rev-vdW-DF2 run on reaction Ru(Me-amd)2* + H* → Ru(Me-amd)* + HMe-amd* on Ru(10-11), HMe-amd: N,N'-dimethylacetamidine, Me-amd: N,N'-dimethylacetamidinate (remark: the saddle is only one stage's, and another may be higher; DFT didn't follow the whole path) finished: Ru-N distance in the transition state (breaking bond) = 3.17 Å, N-H distance in the transition state (forming bond) = 1.06 Å, magnitude of the transition state's imaginary frequency (rigid slab) = 41 cm-1, net Bader charge on the adsorbate in the transition state = -0.49 e, zero-point correction to the forward barrier = 0.07 eV